| formula | system | method | remark | result |
|---|---|---|---|---|
| α-cristobalite SiO2(101) with 4.9 single silanols per nm² | band of the umbrella of CH3 bonded to N (6 modes per cell) at the reacting site before the step O-Mo(NMe2)3* → O-MoH(NMe2)2* + MeN=CH2 (earlier: Mo(NMe2)4 binds at O-H and loses NMe2 as HNMe2), 1.6 nm² cell | PBEsol | not checked against measurements | infrared band strength per cell for out-of-plane polarisation 2.0 km/mol |
| ClF3 adsorbed on fluorinated bixbyite Y2O3(111), with 3.1 bridging F per nm² | coverage 0.52 per nm², intact | r²SCAN+rVV10 | at best metastable, as a reacted form is lower in r2SCAN+rVV10 | closest bonding distance of adsorbate F to surface Y 2.37 Å; closest bonding distance of adsorbate Cl to surface O 1.86 Å; largest Δr(Cl–F) upon adsorption 0.192 Å |
| rutile GeO2:Ta (P42/mnm) with Ta_Ge on 6.25% of Ge sites, 2.2×10²¹ cm⁻³ | periodic neutral impurities, r2SCAN lattice of the undoped host, spin-orbit coupling neglected | TASK on r²SCAN geometries | not checked against measurements; one dopant per cell can't show mixed charge states | number of free carriers each dopant contributes to the host bands 0.00 |
| interstitial O in the subsurface of Si-terminated Mo3Si(110) | 10.3 O/nm² adlayer (7 per cell), weakest-bound atom placed in its most stable position 2.15 to 4.3 Å beneath the surface, all others adsorbed | rev-vdW-DF2 | this method missed its lab check on pure metals | energy relative to the O adatom 3.07 eV |
| GaN (gallium mononitride) | substitutional P impurity at the N site adjacent to a substitutional Cd impurity at the Ga site (P_N–Cd_Ga), spin-1/2 center with charge 0, near-Cs symmetry | r²SCAN on HSE06 geometries | - | integrated spin density summed over all Cd sites 0.09 electrons; integrated spin density summed over all Ga sites 0.02 electrons; integrated spin density summed over all N sites 0.44 electrons; integrated spin density summed over all P sites 0.45 electrons |
| short-circuited TaN(111)/Pca2_1-Hf0.5Zr0.5O2(001)/TaN(111) heterostructure with each electrode terminated by its Ta plane | abrupt-interface monodomain model, ordered alloy 8 cation planes thick, TaN (rock salt) epitaxially strained to the film, P vs. cubic fluorite, added N coverage of 1/2 per outermost cation at the upper interface, P toward the upper interface | RPBE on r²SCAN+rVV10 geometries | not checked against measurements; an electrode reconstructed; the film became distorted at an interface; an electrode reconstructed in the reference capacitor; includes any change in the interface's reconstruction | uncorrected E_form relative to the stoichiometric interface, with the nitrogen chemical potential set by N2 at 0 K -2.41 eV per N added |
| aqueous conversion of [Fe(C7H4O3)(H2O)4]⁺ (octahedral, sextet, ligand bound by 1 carboxyl O and 1 phenolic O) to [Fe(C7H5O3)(OH)(H2O)3]⁺ (octahedral, sextet, ligand bound by 2 carboxyl O, protonated at phenolic O) | balanced by liquid water; ligand, in any protonation state: salicylate | ωB97M-V/SMD//B3LYP-D4 with no outer waters | not checked against measurements | standard Gibbs energy change at 25 °C 14.4 kJ mol⁻¹ |
| chd adsorbed on Mo(110) precovered with 10.7 F per nm² | 1.12 nm² cell, chd: 1,3-cyclohexadiene | rev-vdW-DF2 | the layer rearranges into a higher form than its reference, and a lower one may exist; the layer has a lower arrangement that the search missed | Bader net charge Q_ads -0.64 e; work-function difference between the surface with and without the adsorbate -0.62 eV; maximum harmonic vibrational wavenumber of the adsorbate 3069 1/cm |